Computed values

r²SCAN run on CsSnI2Cl (Cm) finished: magnetic moment = 0.00 μB/atom
r²SCAN+U run on BeMnF3 (Pm-3m) finished: magnetic moment = 0.00 μB/atom
r²SCAN run on nickel palladium indium silicide Ni3Pd3In2Si (P-62m) finished: magnetic moment = 0.00 μB/atom
PBE run on Nb3Mn3Ge2Sb (P-62m) finished: magnetic moment = 0.22 μB/atom
r²SCAN+rVV10 run on Mg2(BH4)F3 (R-3) finished: magnetic moment = 0.00 μB/atom
r²SCAN run on lithium magnesium hafnium boride Li3Mg2Hf2B2 (P-6m2) finished: magnetic moment = 0.00 μB/atom
r²SCAN run on AlTi3N4 (Pm-3m) finished: magnetic moment = 0.00 μB/atom
r²SCAN run on potassium copper arsenide K2CuAs (Cmcm) finished: magnetic moment = 0.00 μB/atom